Q: What does r2SCAN+D3(BJ) give for GeBiTe2Se in C2?
A: The average Te nearest-neighbor distance is 2.585 angstrom and the average Se nearest-neighbor distance is 2.379 angstrom.

Task: estimate the DFT (r2SCAN) result for BaAuNaTe2 in P2/c.
Answer: average Te nearest-neighbor distance 2.591 angstrom

Task: estimate the DFT (r2SCAN) result for Sc2TeSe3 in P1.
Answer: average Te nearest-neighbor distance 2.709 angstrom

Task: estimate the DFT (PBEsol) result for Sn2Cs2Te5S in P1.
Answer: average Te nearest-neighbor distance 2.731 angstrom

Task: estimate the hybrid DFT (HSE06) result for GaCu2BTeSe3 in P1.
Answer: average Te nearest-neighbor distance 2.274 angstrom

Task: estimate the hybrid DFT (HSE06) result for InCu2BTeSe3 in P1.
Answer: average Te nearest-neighbor distance 2.284 angstrom

Task: estimate the DFT (r2SCAN) result for BeMg3Te4 in Cm.
Answer: average Te nearest-neighbor distance 2.570 angstrom

Task: estimate the r2SCAN+D3(BJ) result for SbAsTe2Se in Cm.
Answer: average Te nearest-neighbor distance 2.774 angstrom and average Se nearest-neighbor distance 2.577 angstrom

Task: estimate the hybrid DFT (HSE06) result for Cu2InBTe3Se in P1.
Answer: average Te nearest-neighbor distance 2.295 angstrom

Q: What does DFT (r2SCAN) give for BeMg3Te3S in Cm?
A: The average Te nearest-neighbor distance is 2.477 angstrom and the average S nearest-neighbor distance is 2.455 angstrom.